Calculated properties

formula  symmetry  system  theory  remark  result
α-LiBi(110) surface  -  film thickness 7.1 Å  PBEsol  doubtful  workfunction 4.3 eV
orthorhombic PdAu(100) surface  Pmma, no. 51  film thickness 11.7 Å  MACE-MPA-0 (machine-learned potential)  -  E_surf 1.0 J/m^2
Ag2CuAl4  Imm2  (010) surface, 9.6 Å film  LDA  doubtful  N(E) within ~0.2 eV of EF 0.408 states/eV per atom
monoclinic Ti3RhIr8  P2/m, no. 10  -  HSE12s  -  N(E) within ~0.4 eV of EF 0.540 states/eV per atom